Calculated properties

crystal	system	functional	remark	result
CCCCC on Ni/Si-terminated NiSi(111)	-	rev-vdW-DF2	the surface itself rearranges	shortest C–Si bond length between adsorbate and surface 1.89 Å; shortest C–Ni bond length between adsorbate and surface 2.03 Å; d$_{max}$(C-C) within the adsorbate 1.48 Å
adsorbed CHOH on Si-terminated C54-TiSi$_2$(111)	-	rev-vdW-DF2	-	shortest C–Si bond length between adsorbate and surface 1.82 Å; shortest C–Ti bond length between adsorbate and surface 2.25 Å; shortest O–Ti bond length between adsorbate and surface 2.27 Å; C–H bond distance in the adsorbate 1.09 Å; C–O bond distance in the adsorbate 1.42 Å; O–H bond distance in the adsorbate 0.98 Å
CHCC adsorbed on Si-terminated PtSi(011) (axes b < a < c)	-	rev-vdW-DF2	-	shortest C–Si bond length between adsorbate and surface 1.79 Å; d$_{max}$(C-C) within the adsorbate 1.35 Å; C–H bond distance in the adsorbate 1.09 Å
CCC adsorbed on Si-terminated tetragonal MoSi2(112)	-	rev-vdW-DF2	the surface itself rearranges	shortest C–Si bond length between adsorbate and surface 1.78 Å; shortest C–Mo bond length between adsorbate and surface 2.33 Å; d$_{max}$(C-C) within the adsorbate 1.36 Å
surface-bound CH$_3$CH$_2$CH on silicon-terminated NiSi$_2$(111)	-	rev-vdW-DF2	-	shortest C–Si bond length between adsorbate and surface 1.83 Å; shortest C–Ni bond length between adsorbate and surface 2.17 Å; longest intra-adsorbate C-H bond length 1.11 Å; d$_{max}$(C-C) within the adsorbate 1.53 Å
C2H4 adsorbed on bare CoSi2(111), ending in a Si-Co-Si trilayer	coverage 0.91 per nm², intact	vdW-DF2	distant slab atoms move, so it may depend on the cell's size	shortest bond from adsorbate C to surface Si 1.97 Å
CHCC adsorbed on Si-terminated TaSi2(10-12)	-	rev-vdW-DF2	the surface itself rearranges	shortest C–Si bond length between adsorbate and surface 1.82 Å; shortest C–Ta bond length between adsorbate and surface 2.27 Å; d$_{max}$(C-C) within the adsorbate 1.41 Å; C–H bond distance in the adsorbate 1.10 Å